{"formula": "Y2TeSe2", "sg": "Immm", "case": "evaluated at temperature T = 600 K", "xc": "r2SCAN+rVV10", "intragrain lattice thermal conductivity along a for a grain size of 100 nm [W/(m·K)]": 2.0, "phonon thermal conductivity in the b direction inside one 100 nm grain [W/(m·K)]": 2.2, "single-grain lattice thermal conductivity κ_l (c axis, 100 nm grain) [W/(m·K)]": 1.0}
{"formula": "olivine-type Mg2SiS4", "case": "evaluated at temperature T = 600 K", "xc": "r2SCAN meta-GGA", "cubic-to-harmonic force ratio in percent at classical thermal displacements": 23, "four-phonon percentage of the total scattering rate of heat-carrying phonons": 11, "tunnelling contribution as a percentage of thermal conductivity": 21}
{"formula": "SrGeSe2", "sg": "C2/c", "xc": "r2SCAN+rVV10", "max. phonon frequency [cm^-1]": 220, "ω_LO,max at Γ [cm^-1]": 220, "average phonon wavenumber [cm^-1]": 118, "Debye temperature from the mean lattice vibrational frequency [K]": 226, "maximum phonon gap [cm^-1]": 0, "ZPE [meV/atom]": 21.9}
{"formula": "K2PtC2", "sg": "P-3m1", "case": "conduction electrons", "xc": "HSE06+SOC", "thermopower S with 1e+18 carriers/cm³ at 600 K [μV K⁻¹]": -565, "thermopower S with 1e+19 carriers/cm³ at 600 K [μV K⁻¹]": -368, "thermopower S with 1e+20 carriers/cm³ at 600 K [μV K⁻¹]": -183, "thermopower S with 1e+21 carriers/cm³ at 600 K [μV K⁻¹]": -56}
{"formula": "La2FeAlO6", "sg": "R-3", "case": "at 600 K", "xc": "r2SCAN+U", "lattice contribution to the thermal conductivity parallel to a [W/(m·K)]": 2.1, "lattice thermal conductivity along the b axis [W/(m·K)]": 2.1, "lattice thermal conductivity along [001] [W/(m·K)]": 2.3}
{"formula": "Y2Cl3", "sg": "C2/m", "case": "conduction electrons", "xc": "r2SCAN+SOC", "remark": "The undoped crystal's own electrons and holes change the coefficient by 10 μV/K or more up to 10¹⁸ per cm³ at 600 K and up to 10¹⁹ at 900 K, and the second set's often at heavier doping and lower temperature too. Those values hang on the gap, and on giving electrons and holes the same relaxation time. r2SCAN usually makes a gap too narrow. HSE06 gives these bands a gap of 1.22 eV", "peak τ-scaled power factor σS²/τ at 300 K [×10¹⁰ W/(m K² s)]": 9.5, "peak τ-scaled power factor σS²/τ at 600 K [×10¹⁰ W/(m K² s)]": 23, "peak τ-scaled power factor σS²/τ at 900 K [×10¹⁰ W/(m K² s)]": 31}
{"formula": "SnH5C2PO3", "sg": "Cc", "case": "electrons", "xc": "HSE06+SOC", "thermopower S with 1e+18 carriers/cm³ at 600 K [μV K⁻¹]": -630, "thermopower S with 1e+19 carriers/cm³ at 600 K [μV K⁻¹]": -432, "thermopower S with 1e+20 carriers/cm³ at 600 K [μV K⁻¹]": -234, "thermopower S with 1e+21 carriers/cm³ at 600 K [μV K⁻¹]": -55}
{"formula": "HfZr2Pd4Sb4", "sg": "I-42m", "case": "mobile holes (h⁺)", "xc": "HSE06+SOC", "thermopower S with 1e+18 carriers/cm³ at 600 K [μV K⁻¹]": 654, "thermopower S with 1e+19 carriers/cm³ at 600 K [μV K⁻¹]": 459, "thermopower S with 1e+20 carriers/cm³ at 600 K [μV K⁻¹]": 273, "thermopower S with 1e+21 carriers/cm³ at 600 K [μV K⁻¹]": 112}